Computed values

HSEsol run on monoclinic Fr₂CuAlF₆ in C2/m, No. 12 finished: calculated smallest valence-to-conduction band separation at the same k-point = 3.86 eV, ρ = 5.64 g/cm^3, energy above the lowest-energy combination of other phases = 73 meV/atom
r²SCAN run on tetragonal LaAu₃Zn₅ in P4mm, No. 99 finished: ΔEf = -0.40 eV atom⁻¹